{"compound": "Co2 Ni1 Ru1 Si8", "space_group": "P2/m", "method": "DFT-PBE", "density of states within about 0.4 eV of the Fermi level [states/eV per atom]": 0.360}
{"compound": "Cr1 O12 Re1 W2", "space_group": "Imm2", "method": "DFT-PBEsol", "remark": "doubtful", "density of states within about 0.4 eV of the Fermi level [states/eV per atom]": 0.184, "spin polarisation near the Fermi level [%]": 29.20}
{"compound": "Ge2 Si2 W1 Zr1", "space_group": "Amm2", "method": "DFT (LDA)", "density of states within about 0.4 eV of the Fermi level [states/eV per atom]": 0.341}
{"compound": "Hf3NbO8", "space_group": "Pm-3m", "system": "at 1.5 GPa", "method": "SCAN", "remark": "doubtful: the average over energy may be far from the value at the Fermi level itself, and can even change the other way", "density of states within about 0.4 eV of the Fermi level [states/eV per atom]": 0.330}
{"compound": "Cd1 Mn2 Te3", "space_group": "P3m1", "method": "DFT-PBEsol", "density of states within about 0.4 eV of the Fermi level [states/eV per atom]": 0.309, "largest spin moment on one atom [μB]": 4.164}
{"compound": "Mn3 N1 Pt1", "space_group": "P-4m2", "system": "(001) biaxial strain, ε = -3.6%", "method": "rSCAN", "density of states within about 0.4 eV of the Fermi level [states/eV per atom]": 0.443, "largest spin moment on one atom [μB]": 3.208}
{"compound": "ordered NbS0.75SeTe0.25", "space_group": "P3m1", "method": "optB88-vdW", "density of states within about 0.4 eV of the Fermi level [states/eV per atom]": 0.780}
{"compound": "Al4 Ga1 Hg1 Se8", "space_group": "F-43m", "method": "DFT-PBE", "density of states within about 0.4 eV of the Fermi level [states/eV per atom]": 0.140}
{"compound": "Bi1 N1 O2 Sr1", "space_group": "I4/mcm", "method": "DFT (LDA)", "remark": "doubtful", "density of states within about 0.4 eV of the Fermi level [states/eV per atom]": 0.415}
{"compound": "Ru11Ni", "space_group": "P-6m2", "method": "DFT-PBE", "density of states within about 0.4 eV of the Fermi level [states/eV per atom]": 0.928}
{"compound": "LaSi6", "space_group": "Cmcm", "method": "DFT (LDA)", "density of states within about 0.4 eV of the Fermi level [states/eV per atom]": 0.429}
{"compound": "Ca1 Mn1 N2", "space_group": "P63/mmc", "system": "spin polarisation off", "method": "DFT-PBEsol", "density of states within about 0.4 eV of the Fermi level [states/eV per atom]": 0.978}
{"compound": "Bi2 Pt3 Se2", "space_group": "I213", "system": "-2% uniaxial strain parallel to [110]", "method": "DFT-PBE", "density of states within about 0.4 eV of the Fermi level [states/eV per atom]": 0.278, "energy relative to the unstrained cell [meV/atom]": 0.951, "uniaxial stress, positive in tension [GPa]": -0.636}
{"compound": "Co2 O3 Zn1", "space_group": "C2/m", "system": "alternating spin-up and spin-down (010) planes", "method": "vdW-DF-cx", "density of states within about 0.4 eV of the Fermi level [states/eV per atom]": 1.054, "largest spin moment on one atom [μB]": 2.330, "energy relative to the ferromagnetic start [meV per Co atom]": 84.10}
{"compound": "Co6 Ge5 Si1 Ti1", "space_group": "P6mm", "system": "at 5 GPa", "method": "DFT (LDA)", "density of states within about 0.4 eV of the Fermi level [states/eV per atom]": 0.720, "largest spin moment on one atom [μB]": 0.000}
{"compound": "Ga3O4", "space_group": "Imma", "system": "on the lattice of Al3O4", "method": "DFT-PBEsol", "density of states within about 0.4 eV of the Fermi level [states/eV per atom]": 0.171}
{"compound": "Hf1 Mo3 N6 Ti2", "space_group": "P3m1", "method": "DFT-PBE", "density of states within about 0.4 eV of the Fermi level [states/eV per atom]": 0.407}
{"compound": "NbV3O8", "space_group": "Pmmm", "method": "DFT-PBE", "density of states within about 0.4 eV of the Fermi level [states/eV per atom]": 0.524, "spin polarisation near the Fermi level [%]": 86.44, "largest spin moment on one atom [μB]": 1.283}
{"compound": "Nb1 Pt3 S6 Se2", "space_group": "P2/m", "system": "at 8 GPa", "method": "r2SCAN+rVV10", "remark": "doubtful", "density of states within about 0.4 eV of the Fermi level [states/eV per atom]": 0.334}
{"compound": "Cu1 Mn1 P1", "space_group": "Pnma", "method": "LAK", "density of states within about 0.4 eV of the Fermi level [states/eV per atom]": 0.507, "spin polarisation near the Fermi level [%]": -13.87, "largest spin moment on one atom [μB]": 2.981}
{"compound": "ordered Hf1.5Zr0.5NbN3", "space_group": "P3m1", "method": "DFT-PBEsol", "density of states within about 0.4 eV of the Fermi level [states/eV per atom]": 0.377}
{"compound": "Co3 Ni1 Si8", "space_group": "Pm-3m", "method": "DFT-PBEsol", "density of states within about 0.4 eV of the Fermi level [states/eV per atom]": 0.303}
{"compound": "pyrite-type PtBi2", "method": "DFT (r2SCAN)", "density of states within about 0.4 eV of the Fermi level [states/eV per atom]": 0.328}
{"compound": "O8 W3 Zr1", "space_group": "P2/m", "method": "DFT-PBE", "density of states within about 0.4 eV of the Fermi level [states/eV per atom]": 0.404, "shear modulus (Hill average) [GPa]": 109.5, "Young's modulus (Hill average) [GPa]": 286.8}